DFT results

According to ωB97M-V/SMD//B3LYP-D4 with no outer waters, the [GaCl5]²⁻ anion in water (TBPY-5 geometry, singlet spin state) has a lowest Wiberg bond order from Ga to Cl of 0.55 and a highest Wiberg bond order from Ga to Cl of 0.71.